Within PBE, the Co-Ga compound CoGa₄ (space group Im3̄m) is found to have a ρ_calc of 6.464 g cm⁻³, a mean nearest-neighbor separation of 2.415 Å, an a of 5.578 Å and a mean distance d_avg of the 8 nearest atoms from the Co site of 2.415 Å.
Within HSE06, a sheet of InSe is found to have a calculated band gap E_g of 2.2 eV.
β-FeP4 (space group C2/c) (-3% biaxial strain in the (001) plane) was studied in PBEsol, where its electron effective mass equals 0.59 m₀.
Al₄Se₃S (space group P3m1) was studied in PET-OMat-S+D3(BJ) (machine-learned potential) (remark: without LO-TO splitting), where its highest optical phonon frequency at Γ equals 463 cm^-1.
Within PET-OMat-S (machine-learned potential), the Ag-Cu-Ni-Sn compound AgCuNiSn (space group F4̄3m) (remark: without LO-TO splitting) is found to have a highest optical phonon frequency at Γ of 171 cm^-1.
Fe3In2 (space group R-3m) (+1% biaxial strain in the (0001) plane) was studied in r2SCAN, where its net magnetization equals 1.4 μB per atom.
the sodium yttrium fluoride NaYF₄ (space group R3̄m) was studied in PET-MAD-S 1.6 (machine-learned potential), where its polycrystalline shear modulus in the Voigt-Reuss-Hill approximation equals 36.55 GPa, its Hill-averaged Young's modulus equals 90.51 GPa, its elastic modulus C11 equals 142.0 GPa, its elastic modulus C12 equals 46.71 GPa, its elastic modulus C13 equals 25.85 GPa and its elastic modulus C33 equals 72.63 GPa.
GaInPSb (space group Pmm2) (biaxially strained by -1% in the (001) plane) was studied in PET-OMAD-S (machine-learned potential) (remark: without LO-TO splitting), where its highest optical phonon frequency at Γ equals 303 cm^-1.
Within GFN1-xTB (tight binding), the tin silicide SnSi₅ (space group I4̄m2) (-1.2% [100] uniaxial strain) is found to have an atomic volume of 23 A^3/atom.
SnGeO₃ (space group C2/m) (biaxially strained by +0.75% in the (001) plane) was studied in vdW-DF-cx, where its atomic volume equals 14 A^3/atom.
PtNi₃GeSi₃ (space group Pm) was studied in PBE, where its N(E) within ~0.2 eV of E_F equals 0.301 states/eV per atom.
Within Tersoff (force field), GeSi3 (space group P-6m2) (+1.5% biaxial strain in the (11-20) plane) is found to have a lowest optical-branch frequency at the BZ center (negative for an imaginary mode) of 86.95 cm^-1.
Within PET-OMAD-S+D3(BJ) (machine-learned potential), Cd₃Se₂Te (space group Cmc2₁) (-1.2% [100] uniaxial strain) is found to have an E_strained − E_unstrained of 0.532 meV per atom and a σ_uniaxial (tensile > 0) of -0.482 GPa.
the barium hafnium zirconium oxide Ba₃HfZr₂O₉ (space group Cmmm) (biaxially strained by -3% in the (001) plane) was studied in PBEsol, where its electron effective mass equals 0.45 m₀.
the copper sulfide Cu₂S (space group Cmcm) was studied in WC (remark: doubtful: it relaxed to a cell whose proportions differ from the given one's by over 8%), where its calculated band gap E_g equals 0.2 eV. Measurements on Cu2S (P21/c) find a band gap of 1.2 eV (p-type).
Within r2SCAN, VSn3S8 (space group P2/m) (-0.8% uniaxial strain along [010]) is found to have a N(E) within ~0.4 eV of E_F of 0.261 states/eV per atom, a spin polarization near E_F of 66.06 % and a largest local spin magnetic moment μ_spin of 1.146 μB.
Ga₅AlN₃Sb₃ (space group Pm) was studied in MACE-MPA-0 (machine-learned potential), where its heat of formation equals -0.1 eV/atom.
Within SevenNet-l3i5+D3(BJ) (machine-learned potential), GdOBr (space group P4/nmm) (biaxially strained by -1% in the (001) plane) (remark: without LO-TO splitting) is found to have a highest optical phonon frequency at Γ of 501 cm^-1.
Within r2SCAN, GeSi₂C₂Sn (space group Imm2) (-0.5% [010] uniaxial strain) is found to have a N(E) within ~0.2 eV of E_F of 0.224 states/eV per atom.
Within MACE-MPA-0 (machine-learned potential), the iridium cobalt silicide IrCo₃Si₄ (space group R3) (remark: without LO-TO splitting) is found to have a highest optical phonon frequency at Γ of 414 cm^-1.
Within PBEsol, Hf3NbN4 (space group Cmmm) is found to have a bulk modulus B_0 of 292 GPa.
Within PBEsol, the lead tin selenide Pb₂SnSe₃ (space group Pmmm) (1.5 GPa) is found to have a longest Pb bond length in the first coordination shell of 3.199 Å and a volume change of -2.469 %.
CuZn7C2 (space group P4/mmm) was studied in LDA (remark: doubtful), where its total DOS at the Fermi energy equals 0.334 states/eV per atom.
PdNi2 (space group P-3m1) was studied in SevenNet-l3i5 (machine-learned potential), where its bulk modulus B_0 equals 174 GPa.